Computed values

Q: What does r2SCAN+rVV10 give for hydridodimethylaluminium adsorbed on a full inhibitor layer of (dimethylamino)trimethylsilane (bound by SiMe3(NMe2) + H* → SiC3H9* + C2H7N; 2.8 per nm²), less one molecule per cell, on amorphous SiO2 surface bearing 4.1 OH groups per nm² (slab cell with a surface area of 1.45 nm²) (remark: one patch of a glass that a learned potential made; the slab has a lower form)?
A: The shortest distance from the molecule's Al to the surface's O is 2.00 angstrom, the height of the precursor Al atom above the topmost heavy atom of the undisturbed layer is -0.3 angstrom and the Bader charge of the adsorbate is 0.02 e.